DFT results

formula, case, theory, remark, electric displacement field in the film's middle [μC/cm²]
"short-circuited Pt/o-Hf0.5Zr0.5O2/Pt heterostructure (polar Pca2_1 phase, all layers (111)-oriented)", "6 cation planes thick, ordered alloy, fcc Pt strained to fit the film, abrupt single-domain model, polarization counted from cubic fluorite, with W in place of all the outermost cations and 1 O added for each outermost cation at its top interface, polarized away from the top interface", r²SCAN+rVV10, not checked against measurements; an electrode reconstructed; sensitive to spin; the film became distorted at an interface, 32.6